Calculated properties

α-quartz SiO2 (space group P3221), Te on O's site, charge +1, spin 1/2, about C1 symmetry, nucleus: Si with 3 O at 1.59 to 1.60 Å and 1 Te at 2.47 Å, 2.47 Å from the atom with the most spin, mean of 2 alike; HSE06 (remark: the isotropic part lacks core polarization); isotropic part of the ²⁹Si hyperfine tensor 26.7 MHz; A$_{dip}$(²⁹Si) (A∥ = A$_{iso}$ + 2A_dip) 1.21 MHz
c-silicon, point defect Mg$_\text{i}$, charge +1, spin 1/2, about Td symmetry, nucleus: Si with 4 Si at 2.35 to 2.36 Å, 7.09 Å from the atom with the most spin, mean of 12 alike; DD-PBE0 on HSE06 geometries (remark: probably depends on the cell's size; sensitive to the k-mesh; the isotropic part lacks core polarization); isotropic part of the ²⁹Si hyperfine tensor -2.21 MHz; A$_{dip}$(²⁹Si) (A∥ = A$_{iso}$ + 2A_dip) -0.25 MHz
4H-silicon carbide, point defect Ru$_\text{Si}$, 4H polytype, charge +1, spin 1/2, on the hexagonal site of Si, about C1 symmetry, nucleus: Si with 4 C at 1.88 to 1.91 Å, 3.11 Å from the atom with the most spin; HSE06 (remark: sensitive to the k-mesh; the isotropic part lacks core polarization); isotropic part of the ²⁹Si hyperfine tensor -24.4 MHz; A$_{dip}$(²⁹Si) (A∥ = A$_{iso}$ + 2A_dip) -4.26 MHz
zinc-blende GeSi (space group F-43m), point defect Mn$_\text{Si}$, an ordered alloy, charge 0, spin 3/2, about C3v symmetry, nucleus: Si with 4 Ge at 2.40 Å, 7.84 Å from the atom with the most spin, mean of 6 alike; r²SCAN on HSE06 geometries (remark: may be spin-contaminated; sensitive to the k-mesh; the isotropic part lacks core polarization); isotropic part of the ²⁹Si hyperfine tensor 1.44 MHz; A$_{dip}$(²⁹Si) (A∥ = A$_{iso}$ + 2A_dip) 0.53 MHz
beta-Si3N4 (space group P63/m), Os on Si's site, charge +2, spin 1, about Cs symmetry, nucleus: Si with 4 N at 1.70 to 1.78 Å, 2.96 Å from the atom with the most spin; HSE06 (remark: the ground state is unsure; the isotropic part lacks core polarization); isotropic part of the ²⁹Si hyperfine tensor -13.8 MHz; A$_{dip}$(²⁹Si) (A∥ = A$_{iso}$ + 2A_dip) -1.39 MHz
sinoite (disilicon dinitride oxide), Al$_\text{Si}$–O$_\text{N}$, charge +1, spin 1/2, about C1 symmetry, nucleus: Si with 1 O at 1.61 Å and 3 N at 1.70 to 1.78 Å, 1.78 Å from the atom with the most spin; HSE06 (remark: the isotropic part lacks core polarization); isotropic part of the ²⁹Si hyperfine tensor 24.3 MHz; A$_{dip}$(²⁹Si) (A∥ = A$_{iso}$ + 2A_dip) 0.28 MHz
zircon-type ZrSiO$_4$, F$_\text{O}$–H$_\text{i}$, charge -1, spin 1/2, about C1 symmetry, nucleus: Si with 1 H at 1.46 Å, 3 O at 1.65 to 1.68 Å and 1 F at 1.96 Å, 3.63 Å from the atom with the most spin; r²SCAN on HSE06 geometries (remark: the isotropic part lacks core polarization); isotropic part of the ²⁹Si hyperfine tensor -74.0 MHz; A$_{dip}$(²⁹Si) (A∥ = A$_{iso}$ + 2A_dip) -1.95 MHz
monoclinic zirconia (space group P2$_1$/c), N$_\text{O}$–Si$_\text{Zr}$, charge +2, spin 1/2, on the O site with 3 Zr at a mean 2.09 Å, about C1 symmetry, nucleus: Si with 4 O at 1.71 to 1.79 Å and 1 N at 1.84 Å, part of the defect, 1.84 Å from the atom with the most spin; HSE06 (remark: the isotropic part lacks core polarization); isotropic part of the ²⁹Si hyperfine tensor 23.7 MHz; A$_{dip}$(²⁹Si) (A∥ = A$_{iso}$ + 2A_dip) -0.74 MHz